When a neutral Zn vacancy defect in Y2CuZnAs2O2 (P-4m2, No. 115) (32 atoms/cell) is calculated with PBEsol, the density of states N(E) averaged over approximately EF ± 0.4 eV is 0.292 states/eV per atom. When a neutral La vacancy defect in LaAg5 (F-43m, No. 216) (24 atoms/cell) is calculated with OFR2, the density of states N(E) averaged over approximately EF ± 0.4 eV is 0.486 states/eV per atom. When Sr2AgAuBi2 (P-4m2, No. 115) is calculated with r2SCAN+rVV10, the density of states N(E) averaged over approximately EF ± 0.4 eV is 0.095 states/eV per atom. We ran r²SCAN on Cu substituting for Ru in hcp Ru (P63/mmc) (under +1.6% of biaxial strain in the (0001) plane, 6.25% Cu) and found that its density of states N(E) averaged over approximately EF ± 0.4 eV is 0.924 states/eV per atom. We ran vdW-DF3-opt2 on K substituting for Ba in BaMgAu (P-6m2) (1 in 8) and found that its density of states N(E) averaged over approximately EF ± 0.4 eV is 0.709 states/eV per atom. We ran BEEF-vdW on a neutral Se vacancy defect (site 3 of 5) in ZrTi4Se10 (P-3m1, No. 164) (45 atoms/cell) and found that its density of states N(E) averaged over approximately EF ± 0.4 eV is 0.457 states/eV per atom. When a neutral O vacancy defect (next to 2 Ir) in Lu2Ir2O7 (Fd-3m, No. 227) (44 atoms/cell) is calculated with optPBE-vdW, the density of states N(E) averaged over approximately EF ± 0.4 eV is 0.503 states/eV per atom. We ran LDA on a Cr-on-vanadium substitution in Cr3Si-type V3Au (sublattice concentration 1/24) and found that its density of states N(E) averaged over approximately EF ± 0.4 eV is 1.399 states/eV per atom, its DOS spin polarization near EF is -0.23 % and its largest local spin magnetic moment μ_spin is 0.784 Bohr magnetons. We ran HSE03 on Hf3Sb (I-4, No. 82) and found that its density of states N(E) averaged over approximately EF ± 0.4 eV is 0.522 states/eV per atom. We ran BEEF-vdW on Pd substituting for Ni in Co2NiAg (P4/mmm) (1 in 8) and found that its density of states N(E) averaged over approximately EF ± 0.4 eV is 1.277 states/eV per atom, its DOS spin polarization near EF is -78.45 %, its total spin moment per cell is 31.54 Bohr magnetons and its largest local spin magnetic moment μ_spin is 1.764 Bohr magnetons. We ran vdW-DF-C09 on CrPtPd6 (P4/mmm, No. 123) and found that its density of states N(E) averaged over approximately EF ± 0.4 eV is 1.413 states/eV per atom, its DOS spin polarization near EF is 30.21 % and its largest local spin magnetic moment μ_spin is 2.849 Bohr magnetons. When In2AsPS2 (Pm, No. 6) is calculated with MN15-L, the density of states N(E) averaged over approximately EF ± 0.4 eV is 0.085 states/eV per atom. We ran TM on Cs2WSBr5 (I4mm, No. 107) (remark: doubtful: the average over energy may be far from the value at the Fermi level itself, and can even change the other way) and found that its density of states N(E) averaged over approximately EF ± 0.4 eV is 0.409 states/eV per atom. We ran LDA on a Ca-on-La substitution in La2BiO2 (I4/mmm, No. 139) (sublattice concentration 1/10) and found that its density of states N(E) averaged over approximately EF ± 0.4 eV is 0.168 states/eV per atom. When Bi substituting for Cu in CaCu2O3 (Pmmn) (1 in 16) is calculated with r2SCAN+D3(BJ)-ATM, the density of states N(E) averaged over approximately EF ± 0.4 eV is 0.293 states/eV per atom. When an Au-on-Pt substitution in SrCaPtAl (R3m, No. 160) (doped with 25% gold) is calculated with r²SCAN, the density of states N(E) averaged over approximately EF ± 0.4 eV is 0.759 states/eV per atom.